We ran r2SCAN + spin-orbit coupling on CoPSe (space group #61) (remark: The undoped crystal's own electrons and holes change the coefficient by 10 μV/K or more up to 10¹⁹ per cm³ at 900 K, and the second set's often at heavier doping and lower temperature too. Those values hang on the gap, and on giving electrons and holes the same relaxation time. r2SCAN usually makes a gap too narrow) and found that its Seebeck coefficient S of the undoped material at 900 K is 22 uV/K.
We ran HSE06 + spin-orbit coupling on Ca$_3$Cu$_2$Zn$_2$P$_4$ (space group #164) and found that its Seebeck coefficient S of the undoped material at 300 K is 492 uV/K.
We ran HSE06 + spin-orbit coupling on Ge$_2$As$_2$Te$_5$ (space group #164) and found that its Seebeck coefficient S of the undoped material at 300 K is 12 uV/K, its Seebeck coefficient S of the undoped material at 600 K is -17 uV/K and its Seebeck coefficient S of the undoped material at 900 K is -47 uV/K.
When BaLaAuTeSe$_2$ (space group #63) is calculated with r2SCAN + spin-orbit coupling, the Seebeck coefficient S of the undoped material at 600 K is 94 uV/K.
When Sr3Si2As4 (space group C2/c) is calculated with r2SCAN + spin-orbit coupling (remark: The undoped crystal's own electrons and holes change the coefficient by 10 μV/K or more up to 10¹⁸ per cm³ at 900 K, and the second set's often at heavier doping and lower temperature too. Those values hang on the gap, and on giving electrons and holes the same relaxation time. r2SCAN usually makes a gap too narrow. HSE06 gives these bands a gap of 1.47 eV), the Seebeck coefficient S of the undoped material at 900 K along the principal axis of lowest conductivity is 62 uV/K.
When NaLi5Sn4 (space group R3m) is calculated with r2SCAN + spin-orbit coupling (remark: The undoped crystal's own electrons and holes change the coefficient by 10 μV/K or more up to 10²¹ per cm³ at 300 K, up to 10²¹ at 600 K and up to 10²¹ at 900 K, and the second set's often at heavier doping and lower temperature too. Those values, of which some even have their sign reversed, hang on the overlap, and on giving electrons and holes the same relaxation time. r2SCAN can close a real gap. HSE06 gives these bands no gap), the intrinsic c-axis thermopower at 900 K is 1 uV/K.
We ran r2SCAN + spin-orbit coupling on Ru$_2$B$_3$ (space group #194) (remark: The undoped crystal's own electrons and holes change the coefficient by 10 μV/K or more up to 10²¹ per cm³ at 300 K, up to 10²¹ at 600 K and up to 10²¹ at 900 K, and the second set's often at heavier doping and lower temperature too. Those values hang on the overlap, and on giving electrons and holes the same relaxation time. r2SCAN can close a real gap) and found that its Seebeck coefficient S of the undoped material at 600 K is 4 uV/K and its Seebeck coefficient S of the undoped material at 900 K is 6 uV/K.
We ran r2SCAN + spin-orbit coupling on ZrGeTe$_4$ (space group #36) (remark: The undoped crystal's own electrons and holes change the coefficient by 10 μV/K or more up to 10¹⁹ per cm³ at 600 K and up to 10¹⁹ at 900 K, and the second set's often at heavier doping and lower temperature too. Those values, of which some even have their sign reversed, hang on the gap, and on giving electrons and holes the same relaxation time. r2SCAN usually makes a gap too narrow. HSE06 gives these bands a gap of 0.62 eV) and found that its intrinsic c-axis thermopower at 900 K is 19 uV/K.
When CuAl$_3$As$_2$Se$_2$ (space group #115) is calculated with HSE06 + spin-orbit coupling, the Seebeck coefficient S of the undoped material at 900 K is -531 uV/K.
We ran r2SCAN + spin-orbit coupling on Sn5TeSe4 (space group C2/m) (remark: The undoped crystal's own electrons and holes change the coefficient by 10 μV/K or more up to 10¹⁸ per cm³ at 300 K, up to 10¹⁹ at 600 K and up to 10²⁰ at 900 K, and the second set's often at heavier doping and lower temperature too. Those values, of which some even have their sign reversed, hang on the gap, and on giving electrons and holes the same relaxation time. r2SCAN usually makes a gap too narrow. HSE06 gives these bands a gap of 0.14 eV) and found that its Seebeck coefficient S of the undoped material at 900 K is 0 uV/K.
When SrAuScTe$_3$ (space group #11) is calculated with HSE06 + spin-orbit coupling, the Seebeck coefficient S of the undoped material at 900 K is 13 uV/K.
When Ba$_4$P$_2$O (space group #64) is calculated with HSE06 + spin-orbit coupling, the intrinsic S$_{bb}$(900 K) is -122 uV/K.